Calculated properties

## ThNi5Si3 (space group Pnma), (010)-oriented surface, no spin
r²SCAN results
surface energy: 1.9 J/m²

## Zr2GeAsTe2 (space group P-4m2)
r²SCAN+rVV10 results
bulk modulus: 49 GPa

## Gd2NiP2 (space group P63/mmc)
r²SCAN results
computed band gap: 0.0 eV

## Mg3RhSn (space group Cmcm), (110)-oriented surface
GGA-PBEsol results
surface energy: 1.0 J/m²